Computed values

- a-SiOₓ with x = 1.5 and one extra Y atom, most stable site in each amorphous cell, cell-averaged: DD-PBE0 on r2SCAN geometries (remark: not checked against measurements; the glass is a bond-switching model) charge-state transition level (3+/+) referenced to the VBM 1.77 eV, charge-state transition level (+/0) referenced to the VBM 3.67 eV
- InAl3P4 in P-43m, point defect B_i, alloy with ordered site occupancies: r2SCAN with HSE06 band edges (remark: a lower state may be missing; the host's gap may be too narrow) charge-state transition level (+/0) referenced to the VBM 1.71 eV, charge-state transition level (+/0) under the CBM 0.70 eV, charge-state transition level (0/-) referenced to the VBM 2.02 eV, charge-state transition level (0/-) under the CBM 0.38 eV
- alpha-BeO, point defect F_O, overall spin moment 1 μB when the defect charge is 0, 0 μB when it is -1: r2SCAN meta-GGA (remark: one charge is never the lowest (negative U); this method missed its lab check) charge-state transition level (0/-) referenced to the VBM 6.70 eV, charge-state transition level (0/-) under the CBM 1.86 eV
- 3C-SiC in F-43m, interstitial C, net spin 0 μB at charge +2 and 1 μB at charge +1: HSE06 hybrid DFT charge-state transition level (2+/+) referenced to the VBM 1.06 eV, charge-state transition level (2+/+) under the CBM 1.17 eV
- baddeleyite-type HfO2, V_O-Sr_Hf associate, most favourable atomic arrangement for each defect charge: HSE06 hybrid DFT (remark: not checked against measurements) charge-state transition level (-/2-) referenced to the VBM 4.94 eV, linear pressure coefficient of ε(-1/-2) − E_VBM 12 meV/GPa, pressure coefficient of the energy separation from the (-1/-2) level up to the CBM -12 meV/GPa
- InAl3As4 in P-43m, point defect Pd_Al, alloy with ordered site occupancies: r2SCAN with HSE06 band edges (remark: less sure for a partly filled d or f shell; may be too deep) charge-state transition level (+/0) referenced to the VBM 0.51 eV, charge-state transition level (+/0) under the CBM 1.64 eV, charge-state transition level (0/-) referenced to the VBM 0.92 eV, charge-state transition level (0/-) under the CBM 1.23 eV
- baddeleyite (ZrO2), Sc_Zr-F_O associate, most favourable atomic arrangement for each defect charge: HSEsol (remark: not checked against measurements) charge-state transition level (+/0) referenced to the VBM 0.26 eV, linear pressure coefficient of ε(+1/0) − E_VBM 6 meV/GPa, pressure coefficient of the energy separation from the (+1/0) level up to the CBM 1 meV/GPa
- rutile SnO2 in P4_2/mnm, point defect C_O, M_tot = 0 μ_B at q = +4, M_tot = 1 μ_B at q = +3, metastable state at q = +3: HSE06 hybrid DFT (remark: it has rearranged away from the named sites; one charge is never the lowest (negative U); the same atoms are lower as another defect; an unsure charge correction) charge-state transition level (4+/3+) referenced to the VBM 2.33 eV, charge-state transition level (4+/3+) under the CBM 0.53 eV
- rutile MgF2 in P4_2/mnm, point defect W_i: HSE06 hybrid DFT (remark: a lower state may be missing; spin-orbit coupling matters here, and is left out; less sure for a partly filled d or f shell; a charge may not be stable; the host's gap may be too narrow; this method missed its lab check) charge-state transition level (3+/2+) referenced to the VBM 6.04 eV, charge-state transition level (3+/2+) under the CBM 3.43 eV, charge-state transition level (2+/+) referenced to the VBM 6.24 eV, charge-state transition level (2+/+) under the CBM 3.22 eV, charge-state transition level (-/2-) referenced to the VBM 9.36 eV, charge-state transition level (-/2-) under the CBM 0.11 eV
- bixbyite In2O3, V_In-Ga_In associate, In sites with 6 O ligands, mean bond length 2.18 Å, and 6 O ligands, mean bond length 2.19 Å, net spin moment 1 μB when the charge is -2 and 0 μB when it is -3, metastable geometry at charge -2: HISS (remark: one charge is never the lowest (negative U); this method missed its lab check) charge-state transition level (2-/3-) referenced to the VBM 2.25 eV, charge-state transition level (2-/3-) under the CBM 1.30 eV
- zinc-blende SiGe in F-43m, Sb on Si's site next to a vacancy of Si, an ordered alloy, net spin 1 μB at charge 0 and 2 μB at charge -1: HSE06 hybrid DFT (remark: the same atoms are lower as another defect; the spin is unsure) charge-state transition level (0/-) referenced to the VBM 0.50 eV, charge-state transition level (0/-) under the CBM 0.59 eV
- HfZrO4 in Pc, La on Hf's site next to N on O's site, an ordered alloy, in its lowest form at each charge: DD-r2SCAN (remark: the pair may not be bound; its two charges lie on unlike sites or axes; not checked against measurements) charge-state transition level (0/2-) referenced to the VBM 2.66 eV, linear pressure coefficient of ε(0/-2) − E_VBM 13 meV/GPa, pressure coefficient of the energy separation from the (0/-2) level up to the CBM 1 meV/GPa
- interstitial La in amorphous GeO2, most stable site in each amorphous cell, cell-averaged: PBEsol on r2SCAN geometries (remark: not checked against measurements; a learned potential made the glass) charge-state transition level (3+/+) referenced to the VBM 1.23 eV
- MgZnSe2 in P-4m2, Sb on Mg's site, an ordered alloy: G0W0@r2SCAN + r2SCAN+rVV10 relaxation energies (remark: a charge may not be stable; an unsure finite-size correction; the host's gap may be too narrow; not converged with the cell's size; not checked against measurements) charge-state transition level (3+/2+) referenced to the VBM 0.34 eV
- hexagonal La2O3, point defect Co_La, M_tot = 3 μ_B at q = -1, M_tot = 2 μ_B at q = -2, metastable state at q = -2: HSE06 hybrid DFT (remark: it has rearranged away from the named sites) charge-state transition level (-/2-) referenced to the VBM 4.19 eV, charge-state transition level (-/2-) under the CBM 1.05 eV
- tellurobismuthite (Bi2Te3), point defect Ti_i: DD-RSH-CAM (remark: a lower state may be missing; spin-orbit coupling matters here, and is left out; less sure for a partly filled d or f shell; a charge may not be stable; this method missed its lab check) charge-state transition level (3+/2+) referenced to the VBM 0.08 eV, charge-state transition level (3+/2+) under the CBM 0.62 eV
- α-Ge, V_Ge-In_Ge associate, overall spin moment 1 μB when the defect charge is 0, 0 μB when it is -1: HSE06 hybrid DFT (remark: it has rearranged away from the named sites; a lower electronic state was found; the spin is unsure; depends on the cell's size) charge-state transition level (0/-) referenced to the VBM 0.13 eV, charge-state transition level (0/-) under the CBM 0.66 eV
- hafnon (HfSiO4), V_O-La_Hf associate, most favourable atomic arrangement for each defect charge: r2SCAN meta-GGA (remark: not checked against measurements) charge-state transition level (-/2-) referenced to the VBM 5.67 eV, linear pressure coefficient of ε(-1/-2) − E_VBM 12 meV/GPa, pressure coefficient of the energy separation from the (-1/-2) level up to the CBM 13 meV/GPa
- ferroelectric LiNbO3, point defect Ar_i: G0W0@r2SCAN + r2SCAN relaxation energies (remark: the carriers may be the host's own; a lower state may be missing; a charge may not be stable; the host's gap is unsure; the carriers probably lie mostly on the host's atoms; the guest may have taken a host atom's site; not converged with the cell's size; not checked against measurements) charge-state transition level (3+/2+) referenced to the VBM 1.41 eV
- Ga3AlP4 in P-43m, point defect Bi_Ga, alloy with ordered site occupancies: r2SCAN with HSE06 band edges (remark: spin-orbit coupling matters here, and is left out) charge-state transition level (2+/+) referenced to the VBM 0.48 eV, charge-state transition level (2+/+) under the CBM 1.81 eV, charge-state transition level (+/0) referenced to the VBM 1.08 eV, charge-state transition level (+/0) under the CBM 1.21 eV
- Si2N2O in Cmc21, Al on Si's site next to Al on Si's site, in its lowest form at each charge: r2SCAN meta-GGA (remark: not checked against measurements) charge-state transition level (0/-) referenced to the VBM 0.32 eV, linear pressure coefficient of ε(0/-1) − E_VBM 9 meV/GPa, pressure coefficient of the energy separation from the (0/-1) level up to the CBM 57 meV/GPa
- Zn4SeS3 in P-43m, point defect Zr_Zn, alloy with ordered site occupancies: DD-RSH-CAM (remark: less sure for a partly filled d or f shell) charge-state transition level (2+/+) referenced to the VBM 1.93 eV, charge-state transition level (2+/+) under the CBM 1.77 eV, charge-state transition level (+/0) referenced to the VBM 2.98 eV, charge-state transition level (+/0) under the CBM 0.72 eV
- argutite (GeO2), point defect Co_Ge, overall spin moment 1 μB when the defect charge is 0, 0 μB when it is -1: DD-r2SCAN (remark: a lower electronic state was found) charge-state transition level (0/-) referenced to the VBM 1.54 eV, charge-state transition level (0/-) under the CBM 3.46 eV
- F on the S sublattice in 2D Janus MoSSe (2H, free-standing monolayer): HSE06 hybrid DFT (remark: such values missed their lab check) charge-state transition level (+/0) referenced to the VBM 1.09 eV, charge-state transition level (+/0) under the CBM 1.02 eV, ε(+1/0) − E_vac -4.98 eV, charge-state transition level (0/-) referenced to the VBM 2.11 eV, charge-state transition level (0/-) under the CBM 0.00 eV, ε(0/-1) − E_vac -3.96 eV
- GaAl7N8 in Cm, Re on Al's site, an ordered alloy, on the 4b site with 4 N neighbours at a mean 1.89 Å: HSE06 hybrid DFT (remark: spin-orbit coupling matters here, and is left out; less sure for a partly filled d or f shell; the host's gap may be too narrow) charge-state transition level (3+/2+) referenced to the VBM 0.61 eV, charge-state transition level (3+/2+) under the CBM 4.61 eV, charge-state transition level (2+/+) referenced to the VBM 2.27 eV, charge-state transition level (2+/+) under the CBM 2.96 eV, charge-state transition level (+/0) referenced to the VBM 3.17 eV, charge-state transition level (+/0) under the CBM 2.06 eV
- 3R-MoS2 in R3m, point defect Ba_Mo: r2SCAN+rVV10 with HSE06 band edges charge-state transition level (-/2-) referenced to the VBM 1.04 eV, charge-state transition level (-/2-) under the CBM 0.38 eV
- hawleyite (CdS), point defect Re_Cd: G0W0@r2SCAN + r2SCAN relaxation energies (remark: spin-orbit coupling matters here, and is left out; less sure for a partly filled d or f shell; not converged with the cell's size; not checked against measurements) charge-state transition level (2+/+) referenced to the VBM 1.34 eV
- interstitial Ge in amorphous Ta3N5, most stable site in each amorphous cell, cell-averaged: PBEsol on r2SCAN geometries (remark: not checked against measurements; a learned potential made the glass; charge or spin leaves the guest in some cells; a charge between them is left out, as it didn't stay on the guest) charge-state transition level (4+/2+) referenced to the VBM 0.96 eV
- MgAl2O4 spinel in Fd-3m, point defect Ru_i: G0W0@r2SCAN + r2SCAN relaxation energies (remark: a lower state may be missing; less sure for a partly filled d or f shell; an unsure finite-size correction; the host's gap may be too narrow; not converged with the cell's size; not checked against measurements) charge-state transition level (3+/2+) referenced to the VBM 3.40 eV
- monoclinic Ga2O3, H_i-S_O associate, O site in a shell of 3 Ga, mean radius 1.91 Å, charge states +3 and +2 with net moments of 0 μB and 1 μB respectively: DD-r2SCAN (remark: one charge is never the lowest (negative U); the pair isn't bound at some charges) charge-state transition level (3+/2+) referenced to the VBM 2.43 eV, charge-state transition level (3+/2+) under the CBM 3.11 eV
- beta-Si3N4, Si_N-Al_Si associate, N site with 3 Si ligands, mean bond length 1.73 Å, net spin moment 1 μB when the charge is +3 and 0 μB when it is +2, metastable geometry at charge +2: HISS (remark: one charge is never the lowest (negative U); this method missed its lab check) charge-state transition level (3+/2+) referenced to the VBM 1.13 eV, charge-state transition level (3+/2+) under the CBM 5.50 eV
- rhombohedral LaAlO3 in R-3c, point defect Sb_Al, most favourable atomic arrangement for each defect charge: HSE06 hybrid DFT (remark: not checked against measurements) charge-state transition level (2+/0) referenced to the VBM 4.41 eV